First-principles data

Sr2SbBr (space group I41/amd), (100) surface, 9.7 Å film | PBEsol | calculated energy gap 1.06 eV
AgAuIn2O4 (space group #10) | OFR2 | effective mass of electrons 0.84 mₑ
ScInGaN3 (space group Cm), neutral Sc-on-Ga antisite (site 1 of 2), 36-atom cell | HSE06 | calculated widest gap in the density of states around EF 2.585 eV | calculated E_gap (HOMO-LUMO) 2.585 eV
ScCuB (space group #63), neutral Sc vacancy, simulation box of 30 atoms | r2SCAN | DOS within ~0.4 eV of EF 0.389 states/eV per atom
BaMnS2O8 (space group P321) | r2SCAN | lattice parameter a 5.123 angstrom | c lattice constant 7.612 angstrom
CoNi2Sn4 (space group C2/m), (110) surface, 7.6 Å film | r2SCAN+rVV10 | DOS within ~0.2 eV of EF 0.718 states/eV per atom
Rb4AlInGa4 (space group #44) | HSE06 | mixing energy relative to Rb4Al5In and Rb4InGa5 in the Imm2 structure -10.57 meV atom⁻¹
Ru2RhAl3 (10-10) (space group #164), 7.3 Å thick | PET-OMat-S (machine-learned potential) | surface energy γ 2.51 J/m²
HfZr3SiC2 (space group #63) | r2SCAN | calculated energy gap 0.00 eV
V6MoGe (space group Pm-3) | OFR2 | DOS within ~0.4 eV of EF 0.922 states/eV per atom
Hf3ZrTaS10 (space group #156) | HSE06+D3(BJ) | DOS within ~0.4 eV of EF 0.164 states/eV per atom
Na2LiRhCl6 (space group #146), neutral Rh antisite on the Na site (site 2 of 2), 30-atom host supercell, chemical potentials taken from the elemental phases | HSE06 (remark: doubtful: it includes the strain energy of another functional's geometry) | ΔEf 3.37 eV
Ta2W3 (space group #69) | r2SCAN | DOS within ~0.4 eV of EF 0.566 states/eV per atom
Ca2MgPAs (space group #36) | OFR2 | calculated minimum direct band gap 1.712 eV
MoVC2 (space group #164) | LDA | DOS within ~0.2 eV of EF 0.718 states/eV per atom | average band velocity magnitude at EF 3.154 10⁵ m/s
CsK2ScP2O8 (space group #164), substitutional Sr on the K site, 1/4 substitution | r2SCAN | substitutional energy 0.86 eV
WIr2In (space group #123) | PBEsol | DOS within ~0.2 eV of EF 0.437 states/eV per atom | average band velocity magnitude at EF 6.987 10⁵ m/s | Hill shear modulus 116.7 GPa | VRH Young's modulus 303.7 GPa | c11 495.1 GPa | c12 119.4 GPa
Ti2Nb5Pd (space group #139) | PBEsol | DOS within ~0.4 eV of EF 1.399 states/eV per atom
GaAl5P6 (space group R3), neutral Al vacancy (site 2 of 3), 48-atom cell | B1WC | calculated widest gap in the density of states around EF 1.415 eV | calculated E_gap (HOMO-LUMO) 0.949 eV | total magnetic moment per cell 3 μ_B | maximum local spin moment 0.259 μ_B
TiNiAl2 (space group #123), neutral Ti antisite on the Ni site, simulation box of 32 atoms | r2SCAN | DOS within ~0.4 eV of EF 0.578 states/eV per atom
VRuRhZn (space group #216) | r2SCAN | atomic volume 13.2 Å³/atom
AgZn4 (space group I4/m), (110) surface, 8.7 Å film | LDA | E_vac − EF 4.37 eV
NaScS2 (space group #166) | r2SCAN | calculated widest gap in the density of states around EF 2.059 eV | calculated E_gap (HOMO-LUMO) 2.059 eV
Hf2Se3Te (space group #156), substitutional Sb on the Te site (site 1 of 2), 1/8 substitution | HSE06+D3(BJ) | DOS within ~0.4 eV of EF 0.099 states/eV per atom